Calculated properties

When a Ga atom (bonded to 5 O at 1.87 to 1.99 Å) in am-Ga2O3 (defect-free, melt-quenched sample 2) is calculated with r2SCAN with semicore states (remark: such values missed their lab check; a learned potential made the glass), the C_Q(⁷¹Ga) is -8.7 MHz.
We ran LAK on r2SCAN geometries on a Ga atom (neighbours O at 1.75, 1.77 and 1.79 Å; nearest metal Zn at 3.19 Å; 2.48 Å from the defect) at an O vacancy (charge +2; the missing O was bonded to 2 In and 1 Ga; nearest metals In at 2.4 Å, Ga at 2.5 Å, In at 2.6 Å, Ga at 3.2 Å and In at 3.4 Å) in amorphous InGaZnO4 of low density (5.24 g/cm³) (remark: such values missed their lab check; a learned potential made the glass) and found that its C_Q(⁷¹Ga) is 61.9 MHz and its asymmetry parameter of the nuclear quadrupole interaction is 0.32.